DFT results

- ordered GeZr<sub>0.5</sub>Ti<sub>0.5</sub>O<sub>3</sub> (I4mm): DFT (LDA) formation energy -2.48 eV/atom
- Mg2Sn3O8 (C2/m): MACE-MPA-0 (machine-learned potential) formation energy -2.09 eV/atom
- TiPbSc<sub>2</sub>O<sub>6</sub> (P4/mmm): SevenNet-0 (machine-learned potential) formation energy -2.18 eV/atom
- cubic lead hafnium oxide (Pm-3m), started as Pmmm: DFT (PBE) (remark: doubtful: it includes the strain energy of another functional's geometry) formation energy -2.45 eV/atom
- AuCoZrLa (Amm2): DFT (PBEsol) formation energy -0.27 eV/atom
- wurtzite aluminium nitride (P6<sub>3</sub>mc): PET-MAD-S 1.6 (machine-learned potential) (remark: doubtful: it includes the strain energy of another functional's geometry) formation energy -1.64 eV/atom; vs measured: formation enthalpy -318.4 kJ/mol (wurtzite, 300 K)
- SrPdCoBi2 (P21/m): DFT (PBE) formation energy -0.32 eV/atom
- ordered Ta<sub>0.5</sub>Nb<sub>0.5</sub>N (P-6m2): DFT (PBE) formation energy -1.16 eV/atom